Calculated properties

When a C atom (in C2H5Zn; bonded to 3 H and C) of the adsorbed product of the step O-H* + ZnEt2 → O-ZnEt* + C2H6 on hydroxylated hexagonal La2O3(0001), with 10.0 OH per nm² (coverage 0.83 per nm²) is calculated with PBEsol ΔSCF on r²SCAN+rVV10 geometries (remark: its lab check passed, but had no case like this; one of several forms of this termination; the surface is metastable, as it has a lower form; the product may have lower forms; a little less sure, as it converged slowly), the BE(C 1s) relative to E_vac of the surface prior to adsorption (single-line experimental calibration) is 288.68 eV.

We ran r²SCAN+rVV10 on a Si atom (in C3H9Si; bonded to 3 C, and to Si of the surface) of reacted SiMe3Cl (split into C3H9Si (on Si) and Cl (on Si)) on bare Si(111) reconstructed 2×2 with adatoms and rest atoms (coverage = 0.65/nm2) (remark: the real surface's full reconstruction is left out; other products may be lower) and found that its bond distance R(Si–C) is 1.87 Å, its adsorbate–surface Si–Si bond length is 2.39 Å and its z − z(top heavy atom of the adsorbate-free surface) is 1.4 Å.

We ran transition-state theory on rev-vdW-DF2//r²SCAN+rVV10 on the etch step *Al + *OH + HF(g) → *Al-F + H2O(g) (HF turning OH into H2O; once the site has reacted with 1 HF) on bare α-Al2O3(1-102) (1.22 nm² cell) (remark: not checked against measurements; a lower path may exist; the products lie above the transition state) and found that its common logarithm of the rate in s⁻¹ per empty site for crossing the barrier from the gas at 1 Torr and 600 °C is 4.5, its base-10 logarithm of the first-order rate constant in s⁻¹ for reaction of the adsorbed reactant at 25 °C is -3.2, its base-10 logarithm of the first-order rate constant in s⁻¹ for reaction of the adsorbed reactant at 250 °C is 3.9 and its base-10 logarithm of the first-order rate constant in s⁻¹ for reaction of the adsorbed reactant at 600 °C is 7.7.

We ran r2SCAN on an O atom (bonded to 1 In and 3 Ga; to 3 Ga without the defect; 3.08 Å from the defect) at an O vacancy (charge 0; the missing O was bonded to 2 In and 2 Ga; nearest metals Ga at 1.6 Å, Ga at 1.7 Å, In at 2.6 Å, In at 2.8 Å and Ga at 3.4 Å) in In-Ga-O in the amorphous phase (In:Ga at. ratio 2:1) (remark: such values missed their lab check; a learned potential made the glass; includes a lasting rearrangement of the glass) and found that its ¹⁷O quadrupole coupling constant (C_Q) is 2.40 MHz and its quadrupolar asymmetry is 0.37.

When a C atom (in C4H10O2Sb; bonded to 2 H, O and C; C-O 1.43 Å, C-C 1.51 Å) of the adsorbed product of the step O-H* + Sb(OEt)3 → O-Sb(OEt)2* + EtOH on α-cristobalite SiO2(101) with 4.9 single silanols per nm² (coverage 0.61 per nm²) is calculated with r²SCAN on r²SCAN+rVV10 geometries (remark: the product may have lower forms), the atoms-in-molecules (AIM) charge on C in the ground state is 0.54 e.

When Zr-alloyed PbTiO3 perovskite with 4 Zr on the Ti sublattice per 8 formula units (one SQS cell, zero stress, Cc symmetry) is calculated with DD-PBE0 on r²SCAN+rVV10 geometries (remark: not checked against measurements), the theoretical bandgap energy is 3.70 eV.

We ran G0W0@ωB97X-D3(BJ)//ωB97X-D3(BJ) on gaseous YCp2Br (name: bromobis(cyclopentadienyl)yttrium) (remark: not checked against measurements) and found that its negative of the energy of occupied level 13 relative to vacuum, counted from the highest, degenerate levels grouped is 22.0 eV, its negative of the energy of occupied level 14 relative to vacuum, counted from the highest, degenerate levels grouped is 22.6 eV, its negative of the energy of occupied level 15 relative to vacuum, counted from the highest, degenerate levels grouped is 26.9 eV and its negative of the energy of occupied level 16 relative to vacuum, counted from the highest, degenerate levels grouped is 32.0 eV.

We ran PBEsol ΔSCF on r²SCAN geometries on a Hf atom (bonded to 6 O at 2.01 to 2.20 Å and 1 H at 2.30 Å; bonded to the added H; 3.0 Å into the orthorhombic Hf0.5Zr0.5O2 from the electrode's outer plane that the polarization points away from) at interstitial H (0.9 Å outside the electrode's outer plane that the polarization points away from) in a stack of orthorhombic-phase Hf0.5Zr0.5O2 layer contacted on both sides by W(001), with oxygen added at 6.0 atoms nm⁻² (remark: atoms' shifts narrowly missed their lab check; one small model of the interface; the stack has a lower, rebuilt form; the shift's zero is unsure by a few tenths of an eV; the frozen core made Hf's shifts 21% too large in test molecules) and found that its Hf 4f core-level shift vs. the average line 3–5.5 Å from the metal in pristine orthorhombic Hf0.5Zr0.5O2 is -0.06 eV, its initial-state part of the Hf 4f shift (relative to the mean line 3 to 5.5 Å from the metal in the orthorhombic Hf0.5Zr0.5O2 without the defect) is 0.02 eV and its final-state (screening) part of the Hf 4f shift (relative to the mean line 3 to 5.5 Å from the metal in the orthorhombic Hf0.5Zr0.5O2 without the defect) is -0.08 eV.

When an In atom (bonded to 5 O; 3.65 Å from the defect) at an O vacancy holding one H (charge -1; as H on metal; the missing O was bonded to 3 In; nearest metals In at 1.8 Å, In at 2.2 Å, In at 2.2 Å, In at 2.9 Å and In at 3.6 Å) in amorphous In-Ga-Zn oxide (In:Ga:Zn = 10:1:1) is calculated with LAK on r²SCAN geometries (remark: such values missed their lab check, which had only other elements; a learned potential made the glass; it may ionize in a larger cell; metals trap two of the electrons, and in HSE06 such forms are almost never as stable as charge +1), the nuclear quadrupole interaction constant C_Q(¹¹⁵In) is -221 MHz.

When the decomposition step of surface-bound cyclic C(CH2CH3)(O)CHCHCHCH to cyclic C(CH2CH3)(O)CHCCHCH plus adsorbed H on Ir(100) is calculated with r²SCAN+rVV10//rev-vdW-DF2 (remark: the same calculation in rev-vdW-DF2 missed its lab check), the reaction barrier measured from the adsorbed reactant is 0.88 eV.

When (0001)-oriented wurtzite Ga0.67Sc0.33N between shorted (110)-oriented tantalum electrodes (8 cation planes thick, ordered alloy with zigzag chains of the rarer cation, bcc Ta strained to fit the film, single domain, at the interface that the polarization points away from) is calculated with r²SCAN+rVV10 (remark: not checked against measurements; the electrode is strained by up to 6.4%; an interface reacted), the areal density of Sc(film)–Ta(electrode) contacts is 12.9 per nm², the shortest Sc(film)–Ta(electrode) distance is 2.89 Å and the average Sc–Ta contact length (Sc in the film, Ta in the electrode) is 3.19 Å.

When the Cu-N pair (Cu_i–N_O) in monoclinic hafnium oxide (P21/c) (charge -1, spin 1/2, on the O site with 4 Hf at a mean 2.20 Å, about C1 symmetry, nucleus: O with 1 Cu at 1.97 Å and 3 Hf at 2.10 to 2.20 Å, 1.97 Å from the atom with the most spin) is calculated with HSE06 (remark: this charge is never the stable one), the spin-up minus spin-down p occupation in the atom's PAW sphere is 0.047 electrons.

We ran RPBE at r²SCAN's lattice on the vacancy-P pair (Vac_Si–P_C) in 4H-silicon carbide (P63mc) (4H structure, net charge -3, C3v-symmetric geometry) and found that its mean P–Si distance (defect P to 3 Si neighbours) is 2.213 Å.

We ran HSE06 on interstitial N near the interface of Si4O5N2 on Si(001) (1.5 Å into the Si from interface 2, bonded to 3 Si at charge +1, bonded to 2 Si at charge -1) (remark: one site in one model; shallow levels aren't counted; includes a wider rearrangement of the stack; its rebonding leaves an atom further out short of a bond; the defect moves or rebonds away from this site) and found that its energetically favored charge state with EF at the VBM of silicon is 1 e and its thermodynamically stable charge state for EF at the Si CBM is -1 e.

We ran r²SCAN on r²SCAN+rVV10 geometries on a surface Ti atom (bonded to H and 9 Ti; level with the adsorbate-free surface's top heavy atom; one of 2 alike) beside the adsorbed product of the step N2H4 → NHNH2* + H* (N2H4 dissociates at a bond to H) on pristine titanium (0001) substrate (coverage = 0.84/nm2) (remark: the product may have lower forms) and found that its atoms-in-molecules (AIM) charge on Ti in the ground state is -0.04 e, its Ti Bader charge (core-hole state, incl. hole charge) is -0.58 e and its initial-state ΔBE(Ti 2p3/2) range across like atoms (max − min) is 0.06 eV.

We ran HSE06 on r²SCAN geometries on He interstitial at the 30° Shockley partial dislocation in carbon (Fd-3m) (Burgers vector 1/6⟨112⟩, line along ⟨110⟩, glide plane (111), core structure: glide set, with its core atoms paired along the line, one defect per 10.1 Å of line) (remark: not checked against measurements) and found that its equilibrium charge state q at the dislocation core for EF = E_VBM + Eg/2 is 0.00 e and its equilibrium charge state q in the bulk for EF = E_VBM + Eg/2 is 0.00 e.

When a bilayer of H-WSeTe (Se-W-Te from the bottom) on H-WSeTe (Te-W-Se from the bottom) in AbA BaB stacking (anion positions in capital letters, lowest atomic plane first) is calculated with LDA (remark: not checked against measurements), the valence band edge Ev relative to the vacuum above the top surface is -4.314 eV and the conduction band edge with respect to the vacuum level above the slab is -3.578 eV.

When the reaction O(surface) + 2 HCl(g) → 2 Cl(surface) + H2O(g) on Cl-substituted rutile GeO2(110) (initially bare, 3.7 O/nm² replaced, 2 Cl per O) (surface unit cell of 1.07 nm²) is calculated with r²SCAN+rVV10 (remark: not checked against measurements; sensitive to the slab's thickness), the mean ΔE_rxn from zero up to this coverage is -0.82 eV and the mean energy of reaction for raising the coverage from 2.8 per nm² to this value is 0.12 eV.

When a surface Ru atom (bonded to 2 H and 9 Ru; level with the adsorbate-free surface's top heavy atom) beside intact adsorbed CF2 on H-covered Ru(0001) (θ = 1 ML, fcc sites) (coverage = 0.99/nm2) is calculated with r²SCAN on r²SCAN+rVV10 geometries (remark: at best metastable, as a reacted form is lower; a bond of the surface opens), the atoms-in-molecules (AIM) charge on Ru in the ground state is 0.19 e and the Ru Bader charge (core-hole state, incl. hole charge) is -0.12 e.

When C on O's site next to a vacancy of O in β-Ga2O3 (C2/m) (on the O site with 4 Ga neighbours at a mean 2.01 Å and the O site with 3 Ga neighbours at a mean 1.87 Å, net spin 0 μB at charge +2 and 1 μB at charge +1, in a metastable form at charge +1) is calculated with HSE06 (remark: one charge is never the lowest (negative U); one vibration describes it poorly; the host also self-traps holes; from an extrapolated curve; such barriers missed their lab check, and real ones can be far lower), the non-radiative hole-capture barrier by Marcus theory, starting from charge state +1 is 0.27 eV.

We ran r²SCAN+rVV10//rev-vdW-DF2 on the reaction cyclo[C(CH2CH3)CH2CH2CH2CH]* → cyclo[C(CH2CH3)CH2CH2CHCH]* + H* on Rh(100) (remark: the same calculation in rev-vdW-DF2 missed its lab check) and found that its reaction barrier measured from the adsorbed reactant is 0.28 eV and its apparent activation energy relative to the gas-phase reactant is -1.76 eV.

When an In atom (bonded to 6 O at 2.17 to 2.32 Å) in non-crystalline In–Ga–Zn oxide with [In]:[Ga]:[Zn] = 1:3:2 (melt-quench model no. 6, without defects) is calculated with HSE06 on r²SCAN geometries (remark: such values missed their lab check, which had only other elements; a learned potential made the glass), the nuclear quadrupole interaction constant C_Q(¹¹⁵In) is -86 MHz.

When gaseous AlH2(nPr) (name: dihydrido(propyl)aluminium) is calculated with G0W0@ωB97X-D3(BJ)//ωB97X-D3(BJ), the negative of the energy of occupied level 1 relative to vacuum, counted from the highest, degenerate levels grouped is 10.0 eV.

We ran DD-r²SCAN on Ni substituting for Zr in monoclinic zirconia (P21/c) (total magnetization (μB): 1 for q = +1, 2 for q = 0) (remark: the same atoms are lower as another defect; the host itself traps this carrier about as well) and found that its E(0/+) - E_VBM is 0.87 eV and its E_CBM - E(0/+) is 5.14 eV.